[ωB97X-D3(BJ)] product complex of the gas-phase ligand exchange Ru(acac)2(CO)2 + SiH2I2 → Ru(acac)I(CO)2 + SiH2IOC(CH3)(CHC(CH3)(O)), singlet; acac: acetylacetonate: interatomic distance R(Ru-O) for the bond cleaved during the reaction = 4.12 Å, Mayer bond order of the Ru–O bond broken in the reaction = 0.00, interatomic distance R(Si-I) for the bond cleaved during the reaction = 3.73 Å, Mayer bond order of the Si–I bond broken in the reaction = 0.06, d(Ru–I) for the bond formed by the reaction = 2.67 Å, Mayer bond index of the Ru-I bond that the reaction creates = 0.90